Computed values

[LAK on r2SCAN geometries] amorphous InGaZnO4, Ga atom (bonded to 4 O; 3.70 Å from the defect) at interstitial H (charge -1; as H on metal; nearest metals Zn at 1.7 Å, Zn at 1.7 Å, Ga at 2.8 Å, Zn at 3.4 Å and Ga at 3.5 Å) (remark: such values missed their lab check; a learned potential made the glass; usually not the lowest form at this charge; includes a lasting rearrangement of the glass): C_Q(⁷¹Ga) = 19.6 MHz
[RPBE ΔSCF on r2SCAN+rVV10 geometries] bare cubic TaN(100), distorted, O atom (in OH; bonded to H, and to Ta of the surface) of reacted acetic acid (split into C2H3O (on Ta) and OH (on Ta)), coverage 0.65 per nm² (remark: its lab check passed, but had no case like this; the thin slab distorts; the surface is metastable, as it has a lower form; the slab is probably too thin, so it may be 0.4 eV off; other products may be lower): O 1s binding energy (referenced to the Fermi level, calibrated to one measured line) = 531.32 eV
[TASK on r2SCAN geometries] InAs (F-43m) with Si on 3.7% of the In sites (6.6×10²⁰ cm⁻³), periodic array of neutral dopants, at the undoped r2SCAN+rVV10 lattice, no spin-orbit coupling (remark: not checked against measurements): ε_F − ε_c for rigid undoped-host bands at matched electron concentration = 1.285 eV, DOS(E_F) of the pristine host under equivalent rigid-band electron doping = 3.5e+21 per eV per cm³
[harmonic transition-state theory on rev-vdW-DF2] AlH(CH₃)₂* → AlH(CH₃)* + CH₃* on Al-terminated θ-CuAl₂(001) with 21.9 preadsorbed Cu atoms per nm², slab cell with a surface area of 1.46 nm² (remark: this method missed its lab check on clean surfaces' barriers; the layer has a lower arrangement that the search missed; the surface itself rearranges; counts from the reactant's rearranged layer; the top may be too high, as its layer is in a higher form than the reactant's; the layer is metastable): log10 γ at 300 °C, γ = reaction probability per gas-surface collision = 0.0
[r2SCAN+rVV10] Hf₀.₅Zr₀.₅O₂ in the tetragonal P42/nmc structure with Y replacing 6.25% of the cations, charge-balanced by vacancies on 1.56% of the O sites, in-plane lattice fixed to the polar phase's (111) plane at -2% biaxial strain, most stable orientation of this phase, one Hf₁₅Zr₁₅Y₂O₆₃ special quasirandom structure (remark: not checked against measurements; the tetragonal cell is distorted, and is tetragonal only on average): average high-frequency dielectric constant ε_∞ = 4.83
[RPBE] DB_Si (Ge2Si back-bond configuration) near the Si₀.₇₅Ge₀.₂₅(001)/SiO₂/HfO₂ interface (Si₀.₇₅Ge₀.₂₅ at the in-plane lattice constant of Si), 0.6 Å into the Si0.75Ge0.25 from interface 4, the lower (001) face of Si0.75Ge0.25 against SiO2, total charge 0, reaction: Si-H → H in one of that atom's back bonds (remark: one path at one site in one model; the same calculation in HSE06 missed its lab check): E_a,fwd = 1.38 eV, reverse barrier = 0.21 eV, energy difference between final and initial states, E_f − E_i = 1.17 eV
[r2SCAN+rVV10] Y-doped wurtzite Al₀.₇₅Sc₀.₂₅N with Y on 4.17% of cation sites, unstressed, disorder represented by a single Al₃₄Sc₁₂Y₂N₄₈ quasirandom cell: ECN of N = 3.7, average bond length l_av of N = 1.938 Å
[PBEsol on r2SCAN+rVV10 geometries] perovskite-type SrHfO₃ co-doped on the Hf sublattice with 1 Al and 1 Ta per 8 formula units, zero-stress geometry in P-1, lowest-energy atomic arrangement found, axes chosen so that a_pc ≤ b_pc ≤ c_pc (remark: not checked against measurements): mean Sr Born charge Z* parallel to a = 2.55 e, mean Born charge of strontium in the b direction = 2.55 e, ⟨Z*_cc⟩ of Sr = 2.53 e, mean Hf Born charge Z* parallel to a = 5.67 e, mean Born charge of hafnium in the b direction = 5.67 e, ⟨Z*_cc⟩ of Hf = 5.75 e
[r2SCAN+rVV10] anatase TiO2 with 1 Bi for Ti and 1 interstitial H in 8 formula units, lowest arrangement found, stress-free, space group P1 (remark: not checked against measurements): mean distance between titanium and its coordinating neighbours = 1.940 Å, shortest Ti bond length = 1.832 Å, ECoN(Ti) = 5.7, maximum displacement of titanium atoms from their ideal sites = 0.31 Å, mean distance between bismuth and its coordinating neighbours = 2.300 Å, shortest Bi bond length = 2.176 Å
[rev-vdW-DF2 on r2SCAN+rVV10 geometries] OSG (SiCOH) with one methyl group per Si atom (modeled as Si₂₂C₂₂O₃₃H₆₆), reaction Si-O + HCl → Si-Cl + H-O of one molecule with one Si-O bond, at one 1.64 Å bond picked for a low transition state, with the attacked Si bonded to O at 1.61, O at 1.64, O at 1.64 and C at 1.84 Å, and the leaving O to 2 Si at an angle of 127° to the bond (remark: the same calculation in r2SCAN+rVV10 missed its lab check on reaction energies; the glass is a bond-switching model): reaction energy relative to the gas-phase molecule and the pristine glass (negative = exothermic) = 0.15 eV
[PBEsol + Landauer transport] S substituting for Co at the Σ9 (221)[1-10] symmetric tilt grain boundary in fluorite CoSi2, areal solute density 0.79 atoms/nm² (remark: the same calculation in r2SCAN missed its lab check on pure metals' clean boundaries; the solute hardly binds there; the solute's site lies off the boundary plane; may not be converged): added area-specific resistance vs. the undoped boundary = 0.060 fΩ m², areal resistance = 1.96 fΩ m², mean electron reflectivity = 61.6 %, Landauer G/A = 0.3147 ×10¹⁵ S/m²
[PBEsol + non-self-consistent spin-orbit coupling on rescaled r2SCAN geometries] cubic Ta (Im-3m), freestanding 0.67 nm thick membrane with (111) surface orientation, made, 7 ML, T = 300 K, I ∥ [1-21] (remark: not checked against measurements; functionals differ widely on its moments): width-normalised ballistic conductance for a chemical potential shift of -0.2 eV = 6.47 G₀/nm, width-normalised ballistic conductance for a chemical potential shift of -0.1 eV = 6.44 G₀/nm, width-normalised ballistic conductance for a chemical potential shift of +0.1 eV = 5.04 G₀/nm, width-normalised ballistic conductance for a chemical potential shift of +0.2 eV = 4.46 G₀/nm